First-principles data

γ-TiAl (P4/mmm) (+2.25% uniaxial strain along [110], other dimensions held) was studied in DFT-PBEsol, where its lowest optical phonon frequency at Γ (imaginary shown as negative) equals 258.0 cm-1. Within TM, FeCo$_4$Pt (F$\bar{4}$3m, #216) is found to have a computed energy band gap of 0.00 eV. Within r²SCAN+SOC, CsErS$_2$ (R$\bar{3}$m, #166) is found to have a largest atomic spin magnetic moment of 2.840 Bohr magnetons and a maximum absolute site-resolved orbital moment m$_{orb}$ of 0.950 Bohr magnetons. Sc$_4$Ag$_2$PdAl (R$\bar{3}$m, #166) was studied in DFT (r2SCAN), where its C$_{33}$ equals 170.4 GPa, its C$_{44}$ equals 34.76 GPa, its Voigt-Reuss-Hill Poisson ratio ν$_{VRH}$ equals 0.330, its v$_L$ (polycrystal) equals 4.993 km s⁻¹, its speed of sound (shear waves, polycrystal) equals 2.515 km s⁻¹ and its Debye characteristic temperature from elastic data equals 312.9 K.